Calculated properties

D022 TaAl3 (I4/mmm) / LAK / density of electronic states g(E) within roughly 0.4 eV on either side of the Fermi level: 0.160 states/eV per atom
Dy4Pt4BiSb3 (P-43m, No. 215) / DFT (PBEsol) (remark: doubtful) / density of electronic states g(E) within roughly 0.4 eV on either side of the Fermi level: 1.997 states/eV per atom
Ca2IrPdZn (Cm, No. 8) / DFT (r2SCAN) / density of electronic states g(E) within roughly 0.4 eV on either side of the Fermi level: 0.352 states/eV per atom
HfAuZn2 (Immm, No. 71) / DFT (r2SCAN) / density of electronic states g(E) within roughly 0.4 eV on either side of the Fermi level: 0.447 states/eV per atom / maximum zone-centre vibrational frequency of the computational cell: 202.6 cm-1
La2Fe2AlSiC (Cm) / OFR2 / density of electronic states g(E) within roughly 0.4 eV on either side of the Fermi level: 0.519 states/eV per atom
BaYAg2 (P4/mmm, No. 123) / WC / density of electronic states g(E) within roughly 0.4 eV on either side of the Fermi level: 0.822 states/eV per atom
FePd2Cu (Fmmm) / DFT (r2SCAN) / density of electronic states g(E) within roughly 0.4 eV on either side of the Fermi level: 0.432 states/eV per atom / spin polarisation near the Fermi level: -48.04 % / largest on-site spin moment: 3.476 μB
ScRhNiIn (Imm2) / DFT (PBEsol) / density of electronic states g(E) within roughly 0.4 eV on either side of the Fermi level: 0.633 states/eV per atom
Ru2CoPtNi2Al6 (I4mm, No. 107) / DFT (PBEsol) / density of electronic states g(E) within roughly 0.4 eV on either side of the Fermi level: 0.389 states/eV per atom / spin polarisation near the Fermi level: -0.39 % / Hill-averaged shear modulus GH: 98.93 GPa / modulus of elasticity (Hill average): 253.4 GPa / maximum zone-centre vibrational frequency of the computational cell: 375.5 cm-1 / largest on-site spin moment: 0.440 μB
ScHf4 (I4/m, No. 87) / DFT (r2SCAN) / density of electronic states g(E) within roughly 0.4 eV on either side of the Fermi level: 1.338 states/eV per atom / maximum zone-centre vibrational frequency of the computational cell: 201.5 cm-1
Ru4S3OCl4 (P3m1, No. 156) / DFT (LDA) / density of electronic states g(E) within roughly 0.4 eV on either side of the Fermi level: 0.886 states/eV per atom / largest on-site spin moment: 0.000 μB
ordered Ta1.5Nb2.5Au (Amm2, No. 38) / BEEF-vdW / density of electronic states g(E) within roughly 0.4 eV on either side of the Fermi level: 1.016 states/eV per atom / mixing energy relative to Ta4Au and Nb4Au in the Fmmm structure: -4.328 meV per atom
IrRhPt10 (C2/m), +4.5% biaxial strain in the (001) plane / DFT (r2SCAN) / density of electronic states g(E) within roughly 0.4 eV on either side of the Fermi level: 1.473 states/eV per atom / mean in-plane stress (negative in compression): 8.140 GPa
Ti2MoAlC2 (P3m1, No. 156) / WC / density of electronic states g(E) within roughly 0.4 eV on either side of the Fermi level: 0.383 states/eV per atom
Al5N2SbP2 (Cm, No. 8) / DFT (r2SCAN) / density of electronic states g(E) within roughly 0.4 eV on either side of the Fermi level: 0.092 states/eV per atom / maximum zone-centre vibrational frequency of the computational cell: 688.4 cm-1 / mixing energy relative to Al5N2P3 and Al5N2Sb3 in the Imm2 structure: 15.43 meV per atom
BaZnSn (Cmcm, No. 63) / DFT (PBEsol) / density of electronic states g(E) within roughly 0.4 eV on either side of the Fermi level: 0.403 states/eV per atom
rhombohedral LaNiO3 / DFT (PBEsol) / density of electronic states g(E) within roughly 0.4 eV on either side of the Fermi level: 0.390 states/eV per atom / spin polarisation near the Fermi level: -11.40 % / largest on-site spin moment: 0.202 μB
NbIr3 (P6_3/mmc, No. 194) / hybrid DFT (HSE06) / density of electronic states g(E) within roughly 0.4 eV on either side of the Fermi level: 0.288 states/eV per atom
ordered Ta0.25Nb0.75Cr2 (P-4m2, No. 115) / DFT (PBEsol) / density of electronic states g(E) within roughly 0.4 eV on either side of the Fermi level: 1.110 states/eV per atom / Hill-averaged shear modulus GH: 71.42 GPa / modulus of elasticity (Hill average): 195.7 GPa / maximum zone-centre vibrational frequency of the computational cell: 417.6 cm-1 / mixing energy relative to TaCr2 and NbCr2 in the Fd-3m structure: -0.232 meV per atom / Poisson's ratio νH in the Hill approximation: 0.370
EuMg2Au (Cmcm) / PBEsol+SOC / density of electronic states g(E) within roughly 0.4 eV on either side of the Fermi level: 1.621 states/eV per atom / largest on-site spin moment: 6.517 μB / largest magnitude of the atomic orbital moment μL: 0.350 μB
In6GaSb7 (R3m, No. 160) / DFT (LDA) / density of electronic states g(E) within roughly 0.4 eV on either side of the Fermi level: 0.073 states/eV per atom
HfSc3Ta4Ga4 (I4mm, No. 107), -4.5% uniaxial strain along [100] / DFT (LDA) / density of electronic states g(E) within roughly 0.4 eV on either side of the Fermi level: 0.787 states/eV per atom
Sc2BiO2 (I4/mmm, No. 139) / DFT (LDA) / density of electronic states g(E) within roughly 0.4 eV on either side of the Fermi level: 0.127 states/eV per atom
MgSn3O4 (Cmcm, No. 63) / DFT (r2SCAN) / density of electronic states g(E) within roughly 0.4 eV on either side of the Fermi level: 0.153 states/eV per atom